First-principles data

| Crystal | Space group | Theory | Result |
|---|---|---|---|
| InScMnS3 | Pnma | r2SCAN | electron density of states mass 2.4 m_e; effective density of conduction states at 300 K 9.2e+19 per cm³; distance to the next conduction band of its spin 0.00 eV; hole mass 2.0 m_e; hole density of states mass 3.2 m_e; effective density of valence states at 300 K 1.4e+20 per cm³ |
| K2SiN2 | Ibam | r2SCAN | electron density of states mass 0.41 m_e; effective density of conduction states at 300 K 6.6e+18 per cm³; distance to the next conduction band 1.90 eV; hole mass 1.6 m_e; hole density of states mass 2.1 m_e; effective density of valence states at 300 K 7.5e+19 per cm³ |
| C6H8Cl2CuN4 | P-1 | r2SCAN+rVV10 | electron density of states mass 7.7 m_e; effective density of conduction states at 300 K 5.4e+20 per cm³; distance to the next conduction band of its spin 0.00 eV; distance to the conduction bottom of the other spin 2.87 eV; hole mass 3.0 m_e; hole density of states mass 5.0 m_e |
| CuN4S4Cl2 | Pnma | r2SCAN+rVV10 | electron density of states mass 16 m_e; effective density of conduction states at 300 K 1.6e+21 per cm³; distance to the next conduction band of its spin 0.00 eV; hole mass 26 m_e; hole density of states mass 9.3 m_e; effective density of valence states at 300 K 7.1e+20 per cm³ |